Computed values

| crystal | symmetry | functional | remark | formation energy [eV/atom] |
|---|---|---|---|---|
| NaCoZrF7 | Cmcm, #63 | PBE+U | - | -3.33 |
| TiVSiGe | Pm | r2SCAN | doubtful: it includes the strain energy of another functional's geometry | -0.34 |
| Mo2RhNiAl4 | R-3m | r2SCAN | - | -0.33 |
| MoPt | P-3m1, #164 | PBEsol | - | 0.07 |
| Li2PbO2 | P212121, #19 | r2SCAN | - | -1.61 |
| HfVCN | R3m, #160 | r2SCAN+rVV10 | doubtful: it includes the strain energy of another functional's geometry | -1.25 |
| β-Sn3N4 | P63/m | PBEsol | doubtful: it includes the strain energy of another functional's geometry | 0.20 |
| Pt2VPdGe2Si2 | Pm, #6 | PBEsol | - | -0.48 |